Sc2AlGaN4 in R3m
functional: r2SCAN meta-GGA
lowest zone-center optical phonon frequency (negative if imaginary): 116.4 cm⁻¹
average ε_∞: 7.860
orientationally averaged refractive index in the long-wavelength limit: 2.804

rock-salt KF, +0.8% (111) biaxial strain
functional: DFT (PBEsol)
lowest zone-center optical phonon frequency (negative if imaginary): 177.9 cm⁻¹